Calculated properties

## CH3CH2OH(ads) → CH2CH2OH(ads) + H(ads) on Rh(111) at a CH2CHCH2 precoverage of 3.0 nm⁻², supercell area of 1.01 nm²
RPBE//rev-vdW-DF2 results
activation energy of the reverse reaction from the separately adsorbed products: 0.73 eV

## amorphous phase of In-Ga-Zn-O with 5:1:6 cation stoichiometry, O atom (of those within 4 Å) whose 1s level changes most at an O vacancy holding one H (charge +1)
LAK ΔSCF on r2SCAN geometries results
remark: not checked against measurements; a learned potential made the glass; some sites include a lasting rearrangement of the glass
1σ spread of the O 1s core-level binding-energy shift over 21 sites: 0.41 eV

## (001) SnF4 surface, ligand transfer F* + TiCl4 → Cl* + TiFCl3, which hands Cl to a top Sn atom (originally bonded to 6 F; already with 1 Cl in place of as many F), 1.65 nm² supercell
rev-vdW-DF2//r2SCAN+rVV10 results
remark: not checked against measurements; the product has a lower form
overall reaction energy, separated reactants to separated products: 0.92 eV
desorption energy of the gaseous reaction product: 0.88 eV

## gaseous Ru(NH2)2(tmm)(CO)2, tmm: trimethylenemethane
ωB97X-D3(BJ) results
remark: a species has a lower, rearranged form
μ_tot: 0.10 D

## rutile TiO2 (P42/mnm, no. 136), nickel substituting for titanium, charge +2, spin 1, about Cs symmetry, nucleus: Ni with 6 O at 1.85 to 1.87 Å, part of the defect, 1.86 Å from the atom with the most spin
PBEsol on HSE06 geometries results
remark: not checked against measurements; a lower, rearranged state exists; the ground state is unsure; not a gapped ground state in this method; the sign means little, as η is near 1
NQCC of ⁶¹Ni: -13.2 MHz

## one V atom on free-standing monolayer 1H-WSe2 with a vacancy of one W and all its six Se neighbours, where it lands, in a periodic sheet of 74 atoms
HSE06+rVV10 on r2SCAN+rVV10 geometries results
HOMO level, with the atom-side vacuum level as zero: -5.50 eV
LUMO energy referenced to vacuum at the atom-bearing face: -4.55 eV

## AlN(10-10) terminated by one OH per top Al and one H per top N, after OH→Br substitution of 1.1 per nm², 0.93 nm² supercell
r2SCAN+rVV10 results
remark: from a provisional projection; the starting surface has a lower form
back-bond strength as mean ICOHP before modification, Al–N bonds that stay intact at surface Al bonding to 1 added Br: -5.43 eV
mean ICOHP of the intact Al–N back bonds after modification, for surface Al bonded to 1 added Br: -5.47 eV

## Zn diffusion along the (11-22)[1-100] symmetric tilt grain boundary in hcp Ru
r2SCAN meta-GGA results
remark: this method missed its lab check
total activation energy for diffusion along [1-100]: 4.02 eV
total activation energy for diffusion along [11-2-3]: 3.53 eV
minimum activation energy over directions, referenced to bulk diffusion: -1.18 eV
lowest grain-boundary diffusion activation energy relative to bulk, including the segregation energy: -1.53 eV

## w-ZnO with 4.17% Ce and 4.17% compensating vacancies on the cation sublattice, stress-free, Zn44Ce2O48 SQS supercell, one configuration
DFT (PBEsol) results
remark: not checked against measurements
basal-plane static dielectric constant at fixed strain: 11.35
static k value along c at fixed strain: 12.15

## amorphous oxide of Ga and Zn in the atomic ratio 1:2, O atom (bonded to 1 Ga and 2 Zn at 1.86 to 2.00 Å), defect-free, melt-quenched sample 6
HSE06 on r2SCAN geometries results
remark: such values missed their lab check; a learned potential made the glass
¹⁷O quadrupole coupling constant (C_Q): 5.24 MHz

## gas-phase conversion of Ta(CH3)2(NH2)Cl2 to Ta(CH3)(NH2)2Cl2 via protonolysis by NH3 with release of CH4
transition-state theory with Eckart tunneling on ωB97M-V//ωB97X-D3(BJ) results
remark: this method missed its lab check on rates
log10(k∞/k_coll) at 100 °C: -12.6
log10(k∞/k_coll) at 200 °C: -11.1
log10(k∞/k_coll) at 300 °C: -10.0
log10(k∞/k_coll) at 400 °C: -9.2

## amorphous In-Ga-Zn oxide (In:Ga:Zn = 10:1:1), O atom (bonded to 3 In and 1 Zn; 2.53 Å from the defect) at interstitial H (charge -1; as H on metal; nearest metals In at 1.9 Å, In at 2.0 Å, Zn at 2.5 Å, In at 3.0 Å and In at 3.6 Å)
LAK on r2SCAN geometries results
remark: such values missed their lab check; a learned potential made the glass; usually not the lowest form at this charge; the sign means little, as η is near 1
¹⁷O quadrupole coupling constant (C_Q): -2.20 MHz

## an O vacancy in amorphous Sn-Zn oxide (Sn:Zn = 1:1), Fermi level at the conduction band minimum, against ½O2
HISS results
remark: a learned potential made the glass; not checked against measurements
standard deviation of the site-dependent formation energy for the charge state q = +2: 0.76 eV

## bare (111)-oriented Ir, band of the rock of CH3 bonded to Ir (2 modes per cell) at the reacting site before the step Me* + H* → CH4 (earlier: CH4 dissociates at a bond to H), 1.0 nm² surface cell
rev-vdW-DF2 results
remark: not checked against measurements
integrated IR absorption intensity per cell, polarised along the surface normal: 0.0 km/mol

## amorphous phase of In-Ga-Zn-O with 1:3:6 cation stoichiometry, O atom (bonded to 1 Ga and 2 Zn; 3.69 Å from the defect) at interstitial H (charge +1; as a hydroxyl; nearest metals Ga at 2.5 Å, Zn at 2.6 Å, In at 3.0 Å, Zn at 3.0 Å and Zn at 3.1 Å)
HSE06 on r2SCAN geometries results
remark: such values missed their lab check; a learned potential made the glass
¹⁷O quadrupole coupling constant (C_Q): 3.57 MHz

## amorphous oxide of In and Zn in the atomic ratio 1:1, O atom (bonded to 3 In and 1 Zn; 3.99 Å from the defect) at interstitial H (charge -1; as H on metal; nearest metals In at 1.9 Å, In at 2.0 Å, In at 2.6 Å, In at 3.2 Å and In at 3.5 Å)
LAK on r2SCAN geometries results
remark: such values missed their lab check; a learned potential made the glass; usually not the lowest form at this charge
¹⁷O quadrupole coupling constant (C_Q): -2.36 MHz

## α-Al2O3 (R-3c), Ga on Al's site next to Hf on Al's site, in its lowest form at each charge
HSE06 hybrid DFT results
remark: not checked against measurements
transition level ε(-/+) measured from the VBM: 6.22 eV
pressure coefficient of ε(+1/-1) − EV: 27 meV/GPa
pressure coefficient of the depth of the (+1/-1) charge transition level below the conduction band edge: 25 meV/GPa

## amorphous oxide of In and Ga in the atomic ratio 1:2, O atom (neighbours Ga at 1.86 Å (which has 5 O), Ga at 1.90 Å (5 O), In at 2.09 Å (5 O)), quenched sample no. 8, free of defects, convolved with a 1 eV broadening function, energies calibrated on the observed peak of ZnO
LAK with a full core hole on r2SCAN geometries results
remark: such values missed their lab check; a learned potential made the glass
O K-edge XAS peak position (5th of 5 peaks): 546.6 eV

## initially bare diamond(100), with symmetric dimers (2×1), after adsorbing 19.8 Cl per nm², 1.01 nm² cell
HSE06//r2SCAN+rVV10 results
remark: a rebuilt layer, which a real surface needn't reach; r2SCAN+rVV10 missed its lab check on level shifts; r2SCAN+rVV10's magnetism here may be an artefact
vacuum-referenced VBM of the slab's upper half: -5.48 eV
E_CBM − E_vac for the slab's top half: -4.29 eV

## Ti-substituted Pca2₁ HfO2, 12.5% of cation sites, polar-phase (111) in-plane lattice, ε∥ = -2%, this phase in its lowest-energy epitaxial orientation, single quasirandom Hf28Ti4O64 supercell
r2SCAN+rVV10 results
effective coordination of Ti atoms: 6.4
d_mean(Ti), bond length: 2.019 Å
effective coordination of Hf atoms: 6.8
d_mean(Hf), bond length: 2.113 Å
effective coordination of O atoms: 3.4
d_mean(O), bond length: 2.097 Å

## Si(100)-(2×1) slab fully H-capped at the dimers, one H per dimer atom, etch step (*Si)2SiI2 + I(g) → (*Si)SiI3 + *Si• (I• breaking the Si-Si back bond; once the site has reacted with 1 HI), 1.18 nm² supercell
RPBE//r2SCAN+rVV10 results
remark: r2SCAN+rVV10 missed its lab check on barriers; a barrierless path may exist; a structure isn't fully relaxed; its electronic state is in doubt; semilocal DFT tends to lower or remove radicals' barriers
barrier height measured from the adsorbed state: 0.29 eV
transition-state energy relative to the final state, ETS − EFS: 0.51 eV

## β-Si3N4, boron-oxygen pair (B_Si–O_N), N sublattice position coordinated by 3 Si atoms, mean separation 1.74 Å, total spin magnetization 1 μB (charge state -1), 0 μB (charge state -2), metastable state of the -2 defect
HSE06 hybrid DFT results
remark: one charge is never the lowest (negative U); the pair isn't bound at some charges; such energies were too low in their lab check
Franck-Condon photoionization energy for electron release from charge -2: 2.38 eV
vertical emission energy for radiative capture of a hole by the defect in charge state -2: 3.39 eV

## otherwise H-covered Si(110), reaction PH2* + H* → PH* + H2(g) (elimination from an adsorbed fragment; the group's H leaves with the other site's H) at two bonded surface atoms (Ge-PH2 and Ge-H), 1.25 nm² cell
r2SCAN+rVV10 results
remark: not checked against measurements
ΔE_rxn,sep at the best site found: 1.53 eV

## polar orthorhombic (Pca21) ZrO2 with Zn on 3.12% of the cation sites and compensating vacancies on 1.56% of the O sites, (001) film at +2% biaxial strain, one quasi-random Zr31ZnO63 cell, uniform polarization reversal through the tetragonal structure
r2SCAN+rVV10 results
remark: the tetragonal structure is no minimum here, so the path may pass by others
mean anion–cation relative displacement: 0.484 Å
path-averaged effective charge of an anion: -1.88 e

## hafnon (HfSiO4), aluminum-fluorine pair (Al_Si–F_O), charge +1, spin 1/2, about C1 symmetry, nucleus: Si with 4 O at 1.63 Å, 3.28 Å from the atom with the most spin
r2SCAN on HSE06 geometries results
remark: the isotropic part lacks core polarization
²⁹Si a_iso: 4.59 MHz
b(²⁹Si) (A∥ = a + 2b): -0.28 MHz

## HfO2 on InGaZn4O7 (both amorphous), Hf atom (bonded to 7 O at 2.00 to 2.31 Å; 2.4 Å from the defect's centre; 1.4 Å into the amorphous HfO2 from the interface) at an O vacancy with added 2 H (charge +4; 0.5 Å into the amorphous InGaZn4O7 from the interface) in a stack
PBEsol ΔSCF on HSE06 geometries results
remark: atoms' shifts narrowly missed their lab check; one small model of the interface; includes a wider rearrangement of the stack; an unsure alignment; atoms move off their sites; the passivant doesn't stay bonded at the defect; the defect has rebonded away from its first site; the frozen core made Hf's shifts 21% too large in test molecules
Hf 4f binding energy shift with respect to the same atom without the defect: 0.55 eV
initial-state contribution to the Hf 4f core-level shift relative to the same atom without the defect: 0.62 eV
final-state relaxation contribution to the Hf 4f BE shift vs. the same atom with no defect: -0.07 eV

## 4H-SiC (P63mc), vanadium (V, which isn't a vacancy) on Si's site next to interstitial H, 4H polytype, charge 0, spin 1, on the quasi-cubic site of Si, about Cs symmetry, nucleus: Si with 4 C at 1.84 to 1.93 Å, 2.73 Å from the atom with the most spin, mean of 2 alike
PBEsol on HSE06 geometries results
remark: the isotropic part lacks core polarization
²⁹Si a_iso: -21.7 MHz
b(²⁹Si) (A∥ = a + 2b): -0.85 MHz

## missing Si atom close to the SiO2/Si(111) heterointerface, 3.8 Å into the Si from interface 2, at a site bonded to 4 Si
HSE06 hybrid DFT results
remark: one site in one model; one charge is only metastable; a nearby site is lower; a lower state of another sort isn't counted; this method missed its lab check
-1/-2 CTL with respect to the VBM of Si: 1.19 eV
EC − Et (-1/-2, Si): -0.07 eV
ε(-1/-2) − E_VBM, a-SiO2: 4.84 eV
thermodynamic transition level (-1/-2), energy below the conduction band minimum of amorphous SiO2: 2.63 eV

## interstitially incorporated Ag in amorphous La2Si2O7, midgap Fermi level
r2SCAN meta-GGA results
remark: not checked against measurements; a learned potential made the glass
most stable charge state: 1 e

## t-phase ZrO2 (P42/nmc) with 18.8% Ho (cation-site basis) and 4.69% compensating O vacancies (O-site basis), stress-free, Zr26Ho6O61 SQS supercell, one configuration
HSE06 hybrid DFT results
remark: not checked against measurements; the tetragonal cell is distorted, and is tetragonal only on average; nearer to cubic than to tetragonal
⟨ε∞⟩: 4.53

## Cu(110) (clean surface), ordered monolayer of the thiol C4H10S (R-SH → RS* + ½ H2, R = butyl), molecules packed at 5.58 per nm², 1 to a cell
rev-vdW-DF2 results
remark: this kind of calculation missed its lab check; without the metal adatoms that real thiolates bind
ML thickness (top atom of uncoated substrate to top atom of film, leaving out H): 6.5 Å

## wurtzite GaN (P63mc), Ca on Ga's site next to S on N's site, charge +1, spin 1/2, about Cs symmetry, nucleus: Ga with 4 N at 1.90 to 2.02 Å, 2.02 Å from the atom with the most spin
DD-PBE0 on HSE06 geometries results
⁶⁹Ga quadrupole coupling constant: 32.0 MHz
net spin within the atom's Voronoi cell: -0.005 electrons